DFT (LDA) predicts that Au<sub>2</sub>RhY(100) in #119 (t<sub>film</sub> = 10.4 Å) has a work function of 3.90 eV. vdW-DF3-opt1 gives D024 Pd<sub>3</sub>Zr(0001) in #194 (t<sub>film</sub> = 20.7 Å) (remark: doubtful: it includes the strain energy of another functional's geometry) a surface energy of 1.99 J/m². DFT (LDA) gives Zn<sub>2</sub>MnBa<sub>2</sub>As<sub>2</sub>O<sub>2</sub> in #139 a density of states within about 0.4 eV of the Fermi level of 0.301 states/eV per atom, a spin polarisation near the Fermi level of -65.60 % and a largest spin moment on one atom of 3.968 μB. r²SCAN+SOC gives C<sub>S</sub> in Zr<sub>3</sub>N<sub>2</sub>S in #194 (substituted fraction x = 1/6) a substitution energy of 2.62 eV. AM05 gives CuBaPS<sub>4</sub>(100) in #82 (t<sub>film</sub> = 6.8 Å) an electron affinity of 2.44 eV. hybrid DFT (HSE06) gives GaLa<sub>2</sub>Sb<sub>4</sub> in #115 a density of states within about 0.4 eV of the Fermi level of 0.233 states/eV per atom. DFT (PBEsol) gives neutral V<sub>Fe</sub> in AlFeSi in #107 (27-site supercell) a mean outward shift of the defect site's first shell of neighbours of -0.011 Å and a largest shift of a host atom of 0.095 Å. DFT (r2SCAN) gives Al<sub>5</sub>Ag in #164 a density of states within about 0.2 eV of the Fermi level of 0.360 states/eV per atom. r²SCAN+SOC predicts that Pd<sub>Ir</sub> (13-fold site) in Ir<sub>3</sub>Si in #140 (substituted fraction x = 1/24) (remark: doubtful: it includes the strain energy of another functional's geometry) has a substitution energy of 0.37 eV. r²SCAN+rVV10 gives neutral V<sub>Ni</sub> in Pb<sub>3</sub>NiY<sub>5</sub> in #193 (36-atom simulation cell, with respect to the elemental phases) a formation energy of 0.09 eV. HSEsol gives CuRu<sub>2</sub>Ti<sub>3</sub>(110) in #123 (t<sub>film</sub> = 8.6 Å) a density of states within about 0.2 eV of the Fermi level of 0.511 states/eV per atom. hybrid DFT (HSE06) predicts that S<sub>Te</sub> (3-fold site) in Fe<sub>3</sub>Te<sub>4</sub> in #148 (substituted fraction x = 1/16) (remark: doubtful: the cells may be in different spin or electronic states, so their differences needn't come from the stated change) has a net spin moment of the cell of 32 μB and a largest spin moment on one atom of 3.117 μB. hybrid DFT (HSE06) gives GaIn<sub>4</sub>P<sub>4</sub>As in #119 (remark: doubtful: it includes the strain energy of another functional's geometry) a formation energy of -0.36 eV per atom. DFT (PBEsol) predicts that Ni<sub>4</sub>Pd<sub>3</sub> in #160 has a density of states within about 0.4 eV of the Fermi level of 1.500 states/eV per atom, a spin polarisation near the Fermi level of -57.72 % and a largest spin moment on one atom of 0.846 μB. DFT (PBEsol) gives neutral V<sub>Hg</sub> (site 1 of 2) in Zn<sub>2</sub>HgS<sub>3</sub> in #146 (24-atom simulation cell, with respect to the elemental phases) a formation energy of 2.64 eV. PBEsol+SOC predicts that KFrCl<sub>2</sub>(11-20) in #166 (t<sub>film</sub> = 4.7 Å) has an ionization energy of 5.88 eV. SevenNet-l3i5 (machine-learned potential) predicts that BaSrTlInI6 in R3 has a volume of 51.3 Å³ per atom. DFT (LDA) gives Ni<sub>4</sub>RhTa in #216 a density of states within about 0.4 eV of the Fermi level of 1.090 states/eV per atom. HLE16 gives the (110) surface of Hf2Pt2AlSb in I-42d (8.8 Å film) a theoretical band gap of 0.00 eV. HISS predicts that ordered Sn<sub>0.8</sub>Ge<sub>0.2</sub>Te(11-20) in #166 (t<sub>film</sub> = 6.6 Å) (remark: doubtful: the cells may differ in a second way, such as a distortion that only some of them made, so their differences needn't come from the stated change) has a theoretical smallest direct gap of 0.449 eV. PBEsol+SOC gives VKSe<sub>2</sub>(11-20) in #194 (t<sub>film</sub> = 3.5 Å) a magnetic moment of 0.50 μB per atom. hybrid DFT (HSE06) gives TlSbO4 in Cmmm a theoretical smallest direct gap of 1.106 eV. DFT (r2SCAN) gives neutral V<sub>La</sub> (next to 6 Te) in La<sub>4</sub>PoTe<sub>3</sub> in #221 (32-site supercell) a mean outward shift of the defect site's first shell of neighbours of -0.034 Å and a largest shift of a host atom of 0.034 Å. MACE-MPA-0 (machine-learned potential) predicts that Ni<sub>2</sub>RuCoSi<sub>2</sub> in #31 has a shear modulus (Hill average) of 82.75 GPa, a Young's modulus (Hill average) of 220.0 GPa, a highest zone-centre vibration of the computed cell of 382.1 cm⁻¹, an energy of mixing from CoNiSi and RuNiSi in the Pnma structure of 19.80 meV/atom, a Poisson's ratio (Hill average) of 0.329 and a longitudinal speed of sound in a polycrystal of 6.369 km/s. DFT (r2SCAN) predicts that a neutral Cu vacancy in Ti2CuAl in Pmmm (32-atom cell) has a density of states within about 0.4 eV of the Fermi level of 0.874 states/eV per atom. DFT (PBEsol) predicts that Hf2ZrIrAu2Al3 in Amm2 has a lowest optical phonon at the zone centre (negative if imaginary) of 94.99 cm⁻¹. DFT (LDA) predicts that the (001) surface of BaSe3 in Cmcm (11.7 Å film) (remark: doubtful: it includes the strain energy of another functional's geometry) has a surface energy of 0.32 J/m². DFT (PBEsol) predicts that Zn<sub>Cu</sub> in CuK<sub>4</sub>CsO<sub>2</sub>Se in #123 (substituted fraction x = 1/4) (remark: doubtful: the moment doesn't fit the electron count, so bands are partly filled on this k-mesh) has a net spin moment of the cell of 0.750 μB and a largest spin moment on one atom of 0.029 μB. DFT (PBEsol) gives a (10-10) film of CoNiGe (about 11 Å thick (on the ordered crystal's own axes), with Ru for the outermost Co) a density of states within about 0.2 eV of the Fermi level of 1.066 states/eV per atom, a spin polarisation near the Fermi level of -21.66 % and a largest spin moment on one atom of 0.805 μB. hybrid DFT (HSE06) gives GaZnSc<sub>2</sub>(110) in #225 (t<sub>film</sub> = 7.0 Å) a density of states within about 0.2 eV of the Fermi level of 0.558 states/eV per atom. DFT (LDA) predicts that Hf<sub>Ga</sub> in gallium(II) sulfide in #166 (substituted fraction x = 1/14) (remark: doubtful: it includes the strain energy of another functional's geometry) has a substitution energy of 0.53 eV. DFT (r2SCAN) gives AlIn<sub>6</sub>N<sub>7</sub> in #160 a lattice constant a of 3.469 Å and a lattice constant c of 59.84 Å.